DFT results

According to GGA-PBEsol, SnSi2O6 (C222) (+3% uniaxial strain along [010]) has a maximum distance from O to its first-shell neighbors of 1.624 Å and a ⟨ε_⊥⟩ of -0.998 %. According to r²SCAN, BaO2 (barium peroxide) (Pnma, no. 62) (under 1.5 GPa pressure) has a maximum distance from O to its first-shell neighbors of 1.465 Å and a volume change of -2.109 %. According to GGA-PBE, WCrO4 (tungsten chromium oxide) (Immm, no. 71) has a maximum distance from O to its first-shell neighbors of 2.070 Å. According to rev-vdW-DF2, GeO (germanium monoxide) (Cmc2_1, no. 36) has a maximum distance from O to its first-shell neighbors of 1.997 Å. According to GGA-PBEsol, Pb2SbVO6 (Amm2, no. 38) (+2% [010] uniaxial strain) has a maximum distance from O to its first-shell neighbors of 2.117 Å and a ⟨ε_⊥⟩ of -0.462 %. According to GGA-PBEsol, PbSO3 (P21/m) (+2.25% biaxial strain in the (010) plane) has a maximum distance from O to its first-shell neighbors of 1.549 Å and an out-of-plane strain normal to (010) of -1.517 %. According to r²SCAN, SiO2 (Cmcm) (-0.5% biaxial strain in the (100) plane) has a maximum distance from O to its first-shell neighbors of 1.614 Å and an out-of-plane strain normal to (100) of 1.411 %. At the GGA-PBEsol level, W2MoO9 (Cmmm) (+2% uniaxial strain along [010]) shows a maximum distance from O to its first-shell neighbors of 1.927 Å and a ⟨ε_⊥⟩ of -0.254 %. At the GGA-PBEsol level, Fe3Ni3O8 (iron nickel oxide) (Imm2, no. 44) (+0.8% [001] uniaxial strain) (remark: doubtful) shows a maximum distance from O to its first-shell neighbors of 1.999 Å and a ⟨ε_⊥⟩ of -0.331 %. According to r²SCAN, Hf3N2O3 (Cmcm) (+0.75% uniaxial strain along [001]) has a maximum distance from O to its first-shell neighbors of 2.313 Å and a ⟨ε_⊥⟩ of -0.170 %. According to GGA-PBE, GaAlO3 (gallium aluminum oxide) (Cm, no. 8) ((001) in-plane biaxial strain of -3%) has a maximum distance from O to its first-shell neighbors of 2.051 Å and an out-of-plane strain normal to (001) of 1.928 %. According to GGA-PBE, BaPbO3 (Imma) (+0.8% biaxial strain in the (001) plane) has a maximum distance from O to its first-shell neighbors of 2.229 Å and an out-of-plane strain normal to (001) of -0.561 %. According to GGA-PBEsol, PbRu3O8 (C2/m) (-2% uniaxial strain along [001]) has a maximum distance from O to its first-shell neighbors of 2.353 Å and a ⟨ε_⊥⟩ of 0.904 %. At the GGA-PBE level, ScAlO3 (scandium aluminate) (Cm, no. 8) ((100) in-plane biaxial strain of +2%) shows a maximum distance from O to its first-shell neighbors of 2.200 Å and an out-of-plane strain normal to (100) of -2.192 %. At the GGA-PBE level, Sc3AlO6 (scandium aluminum oxide) (Cm, no. 8) (-0.8% [010] uniaxial strain) shows a maximum distance from O to its first-shell neighbors of 2.389 Å and a ⟨ε_⊥⟩ of 0.166 %. At the GGA-PBEsol level, WGePbO6 (P2, no. 3) (under 0.5 GPa pressure) shows a maximum distance from O to its first-shell neighbors of 1.832 Å and a volume change of -6.323 %. At the GGA-PBEsol level, HfZr2TiO8 (hafnium zirconium titanium oxide) (P2, no. 3) (under 6 GPa pressure) shows a maximum distance from O to its first-shell neighbors of 2.138 Å and a volume change of -3.045 %. According to GGA-PBE, SrCaTi2O6 (strontium calcium titanium oxide) (Cmcm, no. 63) has a maximum distance from O to its first-shell neighbors of 1.987 Å. At the GGA-PBE level, La2NiSnO6 (P21/c) (+1.5% biaxial strain in the (001) plane) shows a maximum distance from O to its first-shell neighbors of 2.168 Å and an out-of-plane strain normal to (001) of -1.420 %. According to GGA-PBEsol, TaNbO5 (tantalum niobium oxide) (Pm, no. 6) (+2% [001] uniaxial strain) has a maximum distance from O to its first-shell neighbors of 2.168 Å and a ⟨ε_⊥⟩ of -0.885 %. At the GGA-PBE level, Na2PtO2 (sodium platinum oxide) (Immm, no. 71) ((001) in-plane biaxial strain of -1.2%) shows a maximum distance from O to its first-shell neighbors of 2.063 Å and an out-of-plane strain normal to (001) of 0.912 %. According to PBE+D3(BJ), SnO (tin monoxide) (Cmc2_1, no. 36) has a maximum distance from O to its first-shell neighbors of 2.423 Å. According to GGA-PBEsol, VNbO4 (vanadium niobium oxide) (Cmmm, no. 65) (-1.5% [100] uniaxial strain) has a maximum distance from O to its first-shell neighbors of 2.007 Å and a ⟨ε_⊥⟩ of 0.325 %. According to GGA-PBEsol, CrMnO4 (chromium manganese oxide) (P2_1/m, no. 11) (-1.6% [001] uniaxial strain) has a maximum distance from O to its first-shell neighbors of 1.920 Å and a ⟨ε_⊥⟩ of 0.687 %.